Relaxed structures from a DFT study of Bi on Si's site at the Frank partial of vacancy type in Si (Fd-3m)

They can include metastable forms and reference structures, such as a clean host or a free molecule. Learned potentials proposed many of the starting structures, and made any amorphous part.

The defect in the dipole's cell (BiSi615, net moment 1 μB), relaxed in r2SCAN:
616
Lattice="21.269 -20.057 -2.2998 19.0102 20.057 1.6686 0 0 15.3992" pbc="T T T"
Si 34.045 -6.044 -0.582
Si 34.061 -3.65 -0.601
Si 29.589 -3.13 -0.591
Si 36.295 -2.786 -0.614
Si 31.867 -7.047 -0.55
Si 23.004 -13.382 -0.358
Si 23.032 -11.031 -0.364
Si 29.718 -10.59 -0.445
Si 25.26 -10.157 -0.394
Si 25.29 -7.798 -0.395
Si 20.731 -7.303 -0.359
Si 27.483 -6.793 -0.435
Si 20.719 -4.997 -0.358
Si 27.513 -4.416 -0.429
Si 22.918 -4.22 -0.371
Si 18.584 -1.137 -0.374
Si 18.45 -17.276 -0.33
Si 20.722 -16.522 -0.34
Si 20.748 -14.172 -0.336
Si 16.19 -13.326 -0.296
Si 16.2 -10.964 -0.291
Si 18.481 -10.345 -0.327
Si 18.493 -8.027 -0.336
Si 14.017 -6.887 -0.292
Si 14.032 -4.553 -0.33
Si 16.337 -4.173 -0.346
Si 22.704 -1.943 -0.325
Si 24.802 -1.116 -0.281
Si 11.761 -9.722 -0.192
Si 11.728 -7.334 -0.162
Si 24.682 1.147 -0.195
Si 7.362 -6.058 -0.082
Si 7.396 -3.639 -0.04
Si 9.664 -2.888 -0.046
Si 2.83 -0.381 0.049
Si 7.317 0.44 0.133
Si 9.55 -0.349 0.241
Si 30.831 0.332 1.137
Si 33.055 -0.43 1.216
Si 30.753 -3.883 1.33
Si 32.937 -2.86 1.324
Si 13.17 -1.371 1.274
Si 39.718 -0.377 1.313
Si 37.474 0.397 1.294
Si 30.726 -6.313 1.376
Si 15.447 -1.14 1.43
Si 30.634 2.889 1.393
Si 32.899 3.65 1.376
Si 32.927 6.07 1.413
Si 26.374 -13.252 1.539
Si 26.401 -10.876 1.526
Si 28.58 -9.873 1.486
Si 28.619 -7.482 1.48
Si 24.111 -7.159 1.538
Si 24.1 -4.838 1.549
Si 26.294 -3.926 1.521
Si 15.419 1.126 1.528
Si 28.556 7.343 1.49
Si 28.523 9.733 1.52
Si 21.871 -17.285 1.583
Si 24.128 -16.487 1.573
Si 17.326 -14.126 1.621
Si 24.148 -14.124 1.564
Si 19.601 -13.426 1.594
Si 19.623 -11.089 1.594
Si 21.875 -10.324 1.566
Si 15.111 -10.1 1.642
Si 21.887 -7.994 1.563
Si 15.106 -7.755 1.627
Si 17.395 -7.245 1.592
Si 17.414 -4.947 1.58
Si 19.632 -4.228 1.572
Si 12.964 -3.659 1.594
Si 19.598 -1.921 1.561
Si 21.742 -1.15 1.618
Si 17.524 1.949 1.598
Si 23.938 4.191 1.65
Si 26.241 4.575 1.643
Si 26.263 6.908 1.611
Si 21.801 10.358 1.649
Si 24.082 10.98 1.614
Si 24.097 13.341 1.626
Si 12.838 -10.652 1.715
Si 25.863 -1.689 1.676
Si 21.682 1.151 1.673
Si 17.353 4.228 1.675
Si 12.772 4.425 1.738
Si 19.553 5.006 1.663
Si 19.545 7.313 1.672
Si 14.992 7.81 1.714
Si 21.784 8.039 1.651
Si 15.025 10.17 1.716
Si 17.253 11.045 1.686
Si 17.285 13.397 1.687
Si 19.541 14.188 1.665
Si 19.572 16.538 1.674
Si 21.845 17.292 1.665
Si 8.415 -7.003 1.826
Si 10.658 -6.375 1.788
Si 10.661 -3.955 1.837
Bi 27.789 0.123 1.837
Si 23.824 1.922 1.77
Si 12.802 6.803 1.754
Si 10.568 10.606 1.771
Si 3.982 -3.552 1.914
Si 6.252 -2.804 1.902
Si 4.001 2.802 1.948
Si 10.692 3.148 1.933
Si 6.235 3.664 1.937
Si 6.245 6.059 1.912
Si 8.421 7.062 1.879
Si 6.201 -0.39 2.032
Si 3.967 0.408 1.984
Si 10.564 0.681 2.222
Si 30.059 -0.775 3.102
Si 12.599 -0.122 3.142
Si 36.298 -2.785 3.24
Si 36.354 -0.391 3.218
Si 34.126 0.403 3.18
Si 31.867 -7.047 3.301
Si 34.046 -6.044 3.27
Si 34.065 -3.65 3.251
Si 29.644 -3.167 3.276
Si 34.045 2.818 3.286
Si 36.313 3.568 3.272
Si 29.718 -10.591 3.404
Si 27.483 -6.789 3.418
Si 27.52 -4.41 3.431
Si 16.442 -1.903 3.375
Si 14.212 1.583 3.448
Si 29.635 3.965 3.35
Si 29.629 6.387 3.391
Si 31.873 7.016 3.355
Si 18.453 -17.276 3.523
Si 20.724 -16.522 3.511
Si 20.749 -14.172 3.515
Si 23.004 -13.382 3.493
Si 23.032 -11.031 3.487
Si 18.484 -10.342 3.524
Si 25.26 -10.157 3.457
Si 18.496 -8.024 3.515
Si 25.292 -7.799 3.455
Si 20.734 -7.299 3.493
Si 20.724 -4.992 3.494
Si 14.033 -4.553 3.52
Si 16.337 -4.173 3.504
Si 22.924 -4.215 3.487
Si 18.583 -1.137 3.476
Si 18.526 1.162 3.526
Si 25.173 7.775 3.54
Si 25.172 10.118 3.531
Si 27.447 10.664 3.463
Si 16.193 -13.323 3.554
Si 16.202 -10.961 3.56
Si 14.017 -6.887 3.558
Si 22.724 -1.936 3.562
Si 24.831 -1.117 3.649
Si 20.666 1.936 3.586
Si 27.326 3.701 3.576
Si 13.97 3.869 3.637
Si 20.646 4.242 3.583
Si 16.158 4.822 3.61
Si 22.864 4.961 3.578
Si 16.157 7.149 3.63
Si 22.885 7.26 3.572
Si 18.383 7.997 3.602
Si 18.404 10.329 3.606
Si 13.884 10.891 3.647
Si 20.658 11.099 3.579
Si 13.914 13.267 3.64
Si 20.686 13.438 3.585
Si 16.141 14.14 3.615
Si 22.963 14.142 3.559
Si 16.167 16.504 3.612
Si 18.424 17.302 3.602
Si 11.761 -9.721 3.658
Si 11.729 -7.333 3.688
Si 24.839 1.148 3.707
Si 11.666 7.498 3.691
Si 11.705 9.888 3.689
Si 7.361 -6.057 3.767
Si 7.395 -3.638 3.809
Si 9.663 -2.889 3.803
Si 9.561 6.328 3.802
Si 2.83 -0.38 3.898
Si 0.586 0.395 3.878
Si 7.369 2.877 3.865
Si 9.548 3.896 3.851
Si 7.314 0.44 3.982
Si 27.095 1.437 3.996
Si 9.546 -0.349 4.089
Si 30.837 0.367 5.04
Si 13.171 -1.372 5.123
Si 33.045 -0.429 5.101
Si 30.731 -6.331 5.237
Si 30.767 -3.909 5.203
Si 32.937 -2.864 5.177
Si 39.726 -0.378 5.168
Si 37.486 0.397 5.153
Si 30.642 2.908 5.24
Si 32.908 3.656 5.229
Si 28.58 -9.876 5.336
Si 28.618 -7.488 5.331
Si 15.448 -1.139 5.28
Si 32.93 6.074 5.265
Si 28.555 7.346 5.34
Si 21.872 -17.286 5.434
Si 24.128 -16.488 5.424
Si 24.148 -14.125 5.415
Si 19.604 -13.421 5.445
Si 26.375 -13.253 5.389
Si 19.628 -11.083 5.444
Si 26.401 -10.877 5.376
Si 21.881 -10.314 5.416
Si 21.899 -7.982 5.413
Si 17.394 -7.246 5.443
Si 24.126 -7.136 5.387
Si 17.413 -4.948 5.43
Si 24.123 -4.809 5.4
Si 19.629 -4.229 5.422
Si 26.315 -3.862 5.376
Si 12.964 -3.66 5.443
Si 19.584 -1.924 5.415
Si 15.418 1.126 5.378
Si 17.524 1.95 5.447
Si 28.524 9.734 5.37
Si 17.328 -14.123 5.472
Si 15.11 -10.1 5.492
Si 15.105 -7.755 5.478
Si 21.721 -1.15 5.479
Si 21.68 1.151 5.517
Si 17.353 4.229 5.524
Si 23.943 4.183 5.5
Si 26.246 4.582 5.495
Si 19.552 5.007 5.512
Si 26.262 6.913 5.462
Si 19.544 7.313 5.522
Si 21.783 8.04 5.5
Si 21.8 10.358 5.498
Si 17.252 11.046 5.535
Si 24.082 10.98 5.464
Si 24.097 13.342 5.475
Si 17.285 13.398 5.536
Si 19.54 14.189 5.514
Si 19.572 16.539 5.524
Si 21.844 17.294 5.514
Si 12.837 -10.652 5.565
Si 10.658 -6.374 5.638
Si 26.079 -1.574 5.555
Si 23.825 1.911 5.607
Si 12.77 4.426 5.586
Si 12.801 6.804 5.603
Si 14.99 7.812 5.562
Si 15.024 10.171 5.565
Si 10.568 10.605 5.62
Si 8.415 -7.003 5.676
Si 10.661 -3.955 5.686
Si 8.422 7.061 5.728
Si 3.982 -3.55 5.763
Si 6.252 -2.803 5.752
Si 3.966 0.408 5.835
Si 4.001 2.801 5.798
Si 10.691 3.148 5.782
Si 6.234 3.663 5.787
Si 6.245 6.058 5.761
Si 6.201 -0.389 5.882
Si 27.713 0.11 5.886
Si 10.56 0.682 6.069
Si 29.743 -0.68 6.842
Si 12.593 -0.123 6.988
Si 34.141 0.408 7.039
Si 34.048 -6.047 7.121
Si 34.066 -3.652 7.104
Si 29.604 -3.15 7.105
Si 36.3 -2.787 7.093
Si 36.363 -0.394 7.074
Si 34.049 2.821 7.14
Si 36.316 3.571 7.123
Si 31.872 -7.056 7.158
Si 16.437 -1.904 7.227
Si 29.628 3.968 7.198
Si 29.627 6.388 7.241
Si 31.871 7.017 7.204
Si 23.004 -13.381 7.343
Si 23.033 -11.029 7.336
Si 29.718 -10.591 7.255
Si 25.261 -10.156 7.306
Si 25.293 -7.797 7.305
Si 20.736 -7.299 7.342
Si 27.484 -6.792 7.268
Si 20.725 -4.992 7.343
Si 27.516 -4.415 7.279
Si 22.926 -4.215 7.333
Si 18.577 -1.137 7.329
Si 14.203 1.583 7.293
Si 27.447 10.666 7.312
Si 18.453 -17.276 7.373
Si 20.724 -16.521 7.362
Si 20.75 -14.171 7.365
Si 16.19 -13.324 7.404
Si 16.201 -10.962 7.409
Si 18.483 -10.343 7.374
Si 18.497 -8.024 7.364
Si 14.016 -6.886 7.408
Si 14.031 -4.553 7.37
Si 16.336 -4.173 7.354
Si 22.747 -1.936 7.396
Si 18.529 1.163 7.373
Si 20.67 1.937 7.432
Si 27.321 3.672 7.412
Si 20.645 4.243 7.432
Si 22.864 4.96 7.424
Si 22.885 7.259 7.42
Si 25.172 7.777 7.39
Si 18.381 7.999 7.45
Si 25.172 10.12 7.381
Si 20.656 11.101 7.427
Si 20.685 13.439 7.434
Si 22.961 14.145 7.407
Si 11.76 -9.721 7.507
Si 11.728 -7.333 7.538
Si 24.857 -1.113 7.466
Si 13.968 3.871 7.486
Si 16.156 4.824 7.458
Si 16.155 7.151 7.478
Si 11.667 7.498 7.541
Si 11.705 9.888 7.539
Si 18.403 10.331 7.454
Si 13.885 10.889 7.497
Si 13.916 13.266 7.491
Si 16.143 14.139 7.466
Si 16.169 16.502 7.464
Si 18.426 17.302 7.454
Si 7.362 -6.056 7.617
Si 24.826 1.153 7.552
Si 7.396 -3.638 7.659
Si 9.663 -2.888 7.653
Si 0.59 0.394 7.732
Si 27.106 1.382 7.726
Si 7.369 2.877 7.715
Si 9.549 3.896 7.701
Si 9.562 6.328 7.652
Si 2.833 -0.381 7.751
Si 7.315 0.44 7.832
Si 9.548 -0.348 7.94
Si 30.749 0.36 8.815
Si 32.987 -0.425 8.915
Si 30.745 -3.886 9.039
Si 32.926 -2.863 9.022
Si 13.162 -1.37 8.972
Si 39.727 -0.379 9.021
Si 37.487 0.396 9.006
Si 30.728 -6.316 9.08
Si 15.438 -1.139 9.127
Si 30.627 2.902 9.082
Si 32.896 3.653 9.077
Si 32.926 6.072 9.114
Si 26.376 -13.251 9.239
Si 26.402 -10.875 9.226
Si 28.582 -9.874 9.186
Si 28.62 -7.484 9.181
Si 24.126 -7.135 9.237
Si 24.123 -4.807 9.248
Si 26.313 -3.856 9.224
Si 15.407 1.127 9.22
Si 28.554 7.346 9.189
Si 28.523 9.735 9.22
Si 21.874 -17.285 9.283
Si 24.13 -16.486 9.274
Si 17.325 -14.125 9.32
Si 24.149 -14.123 9.264
Si 19.602 -13.422 9.294
Si 19.627 -11.084 9.293
Si 21.881 -10.314 9.266
Si 15.11 -10.1 9.342
Si 21.899 -7.982 9.262
Si 15.105 -7.755 9.327
Si 17.395 -7.245 9.292
Si 17.413 -4.948 9.279
Si 19.63 -4.228 9.27
Si 12.962 -3.659 9.293
Si 19.597 -1.923 9.258
Si 21.739 -1.15 9.315
Si 17.51 1.952 9.284
Si 23.941 4.186 9.349
Si 26.246 4.57 9.331
Si 26.263 6.905 9.304
Si 21.78 8.042 9.346
Si 21.8 10.36 9.345
Si 24.079 10.99 9.308
Si 24.095 13.348 9.322
Si 12.836 -10.652 9.415
Si 26.065 -1.569 9.395
Si 21.682 1.15 9.361
Si 17.349 4.231 9.371
Si 12.771 4.425 9.437
Si 19.549 5.011 9.358
Si 19.541 7.317 9.369
Si 14.991 7.81 9.413
Si 15.025 10.17 9.416
Si 17.253 11.045 9.386
Si 17.286 13.397 9.387
Si 19.541 14.188 9.365
Si 19.573 16.538 9.376
Si 21.845 17.292 9.366
Si 8.415 -7.003 9.526
Si 10.658 -6.374 9.488
Si 10.66 -3.955 9.536
Si 23.824 1.916 9.454
Si 12.802 6.803 9.454
Si 10.572 10.599 9.474
Si 3.984 -3.552 9.614
Si 6.253 -2.804 9.602
Si 4.003 2.801 9.648
Si 10.692 3.149 9.633
Si 6.236 3.664 9.637
Si 6.246 6.058 9.612
Si 8.422 7.061 9.579
Si 6.204 -0.39 9.732
Si 27.686 0.134 9.701
Si 3.971 0.408 9.686
Si 10.563 0.682 9.921
Si 29.714 -0.664 10.674
Si 12.598 -0.122 10.843
Si 36.292 -2.787 10.939
Si 36.332 -0.393 10.91
Si 34.093 0.403 10.867
Si 31.866 -7.047 11.004
Si 34.044 -6.044 10.969
Si 34.056 -3.649 10.951
Si 29.594 -3.133 10.952
Si 34.039 2.817 10.985
Si 36.309 3.568 10.971
Si 29.623 3.968 11.044
Si 29.719 -10.592 11.105
Si 27.483 -6.788 11.117
Si 27.511 -4.409 11.128
Si 16.433 -1.905 11.07
Si 14.212 1.583 11.148
Si 29.625 6.388 11.09
Si 31.869 7.017 11.054
Si 18.451 -17.276 11.22
Si 20.723 -16.521 11.209
Si 20.749 -14.171 11.214
Si 23.004 -13.381 11.192
Si 23.033 -11.029 11.186
Si 18.482 -10.344 11.223
Si 25.261 -10.155 11.156
Si 18.496 -8.025 11.214
Si 25.293 -7.795 11.155
Si 20.735 -7.3 11.191
Si 20.723 -4.993 11.192
Si 14.03 -4.553 11.219
Si 16.334 -4.174 11.202
Si 22.923 -4.216 11.18
Si 22.741 -1.937 11.243
Si 18.572 -1.137 11.166
Si 18.502 1.162 11.21
Si 25.165 7.793 11.22
Si 25.168 10.131 11.221
Si 27.447 10.665 11.162
Si 16.188 -13.326 11.253
Si 16.2 -10.964 11.259
Si 14.016 -6.887 11.257
Si 24.849 -1.113 11.309
Si 20.635 1.941 11.255
Si 27.315 3.681 11.256
Si 13.969 3.869 11.337
Si 20.639 4.247 11.277
Si 16.157 4.822 11.309
Si 22.858 4.967 11.27
Si 16.157 7.149 11.33
Si 22.88 7.264 11.266
Si 18.383 7.997 11.302
Si 18.404 10.329 11.305
Si 13.886 10.888 11.349
Si 20.658 11.099 11.278
Si 13.916 13.265 11.343
Si 20.687 13.438 11.284
Si 16.144 14.138 11.317
Si 22.963 14.142 11.259
Si 16.17 16.501 11.316
Si 18.427 17.301 11.305
Si 11.76 -9.72 11.357
Si 11.727 -7.333 11.388
Si 24.813 1.153 11.4
Si 11.668 7.496 11.393
Si 11.707 9.885 11.392
Si 7.362 -6.057 11.467
Si 7.396 -3.638 11.509
Si 9.664 -2.888 11.503
Si 27.091 1.391 11.55
Si 9.563 6.327 11.502
Si 2.837 -0.381 11.6
Si 0.596 0.394 11.58
Si 7.37 2.877 11.565
Si 9.549 3.895 11.552
Si 7.317 0.44 11.683
Si 9.549 -0.349 11.791
Si 30.733 0.354 12.666
Si 13.171 -1.371 12.825
Si 32.976 -0.426 12.766
Si 37.481 0.397 12.838
Si 30.725 -6.31 12.929
Si 30.736 -3.877 12.887
Si 32.921 -2.863 12.874
Si 39.723 -0.379 12.86
Si 30.621 2.897 12.929
Si 32.892 3.651 12.925
Si 28.581 -9.875 13.035
Si 28.619 -7.485 13.029
Si 15.449 -1.139 12.98
Si 32.924 6.07 12.962
Si 28.553 7.344 13.04
Si 21.871 -17.286 13.132
Si 24.128 -16.487 13.122
Si 24.148 -14.124 13.113
Si 19.603 -13.422 13.143
Si 26.375 -13.252 13.088
Si 19.627 -11.083 13.143
Si 26.402 -10.876 13.075
Si 21.881 -10.314 13.115
Si 21.898 -7.982 13.112
Si 17.392 -7.248 13.141
Si 24.125 -7.135 13.086
Si 17.409 -4.951 13.128
Si 24.118 -4.807 13.096
Si 19.625 -4.232 13.118
Si 26.308 -3.854 13.074
Si 12.964 -3.659 13.143
Si 19.574 -1.927 13.099
Si 21.709 -1.149 13.148
Si 15.421 1.127 13.077
Si 17.527 1.949 13.147
Si 26.229 4.623 13.146
Si 26.251 6.943 13.135
Si 28.524 9.733 13.071
Si 17.326 -14.124 13.169
Si 15.108 -10.102 13.191
Si 15.103 -7.757 13.176
Si 26.067 -1.563 13.233
Si 21.619 1.151 13.186
Si 17.352 4.228 13.223
Si 23.931 4.194 13.195
Si 19.551 5.006 13.211
Si 19.544 7.313 13.222
Si 21.783 8.04 13.199
Si 21.801 10.358 13.197
Si 17.254 11.044 13.236
Si 24.082 10.98 13.163
Si 24.097 13.341 13.175
Si 17.287 13.395 13.237
Si 19.542 14.187 13.215
Si 19.575 16.537 13.225
Si 21.847 17.292 13.215
Si 12.835 -10.653 13.264
Si 10.658 -6.375 13.338
Si 23.745 1.927 13.259
Si 12.773 4.424 13.288
Si 12.803 6.801 13.305
Si 14.992 7.809 13.264
Si 15.026 10.168 13.267
Si 10.569 10.604 13.322
Si 8.415 -7.003 13.375
Si 10.661 -3.955 13.386
Si 8.423 7.06 13.429
Si 3.984 -3.553 13.464
Si 6.253 -2.804 13.452
Si 27.695 0.138 13.501
Si 3.97 0.408 13.536
Si 4.003 2.802 13.498
Si 10.692 3.148 13.483
Si 6.236 3.663 13.487
Si 6.246 6.058 13.461
Si 6.204 -0.39 13.583
Si 10.564 0.681 13.771
Si 29.715 -0.653 14.56
Si 36.348 -0.392 14.749
Si 12.599 -0.122 14.692
Si 34.12 0.409 14.699
Si 34.043 2.82 14.831
Si 36.312 3.57 14.819
Si 16.443 -1.903 14.926
Si 29.627 3.953 14.899
Si 29.627 6.38 14.943
Si 31.87 7.015 14.903
Si 14.213 1.582 14.998
Si 27.447 10.665 15.012
Si 18.529 1.163 15.077
Si 26.893 1.553 15.123
Si 20.67 1.935 15.135
Si 27.299 3.79 15.069
Si 20.643 4.241 15.132
Si 22.86 4.964 15.124
Si 22.884 7.262 15.12
Si 25.173 7.775 15.087
Si 25.172 10.118 15.081
Si 20.658 11.099 15.129
Si 20.687 13.437 15.135
Si 22.963 14.141 15.109
Si 13.971 3.869 15.187
Si 16.159 4.821 15.16
Si 16.158 7.148 15.18
Si 11.668 7.497 15.242
Si 18.384 7.996 15.152
Si 11.706 9.887 15.24
Si 18.405 10.329 15.156
Si 13.885 10.889 15.197
Si 13.915 13.266 15.19
Si 16.142 14.139 15.165
Si 16.168 16.502 15.161
Si 18.425 17.301 15.152
Si 0.585 0.394 15.426
Si 7.37 2.877 15.415
Si 9.549 3.896 15.402
Si 9.562 6.327 15.352
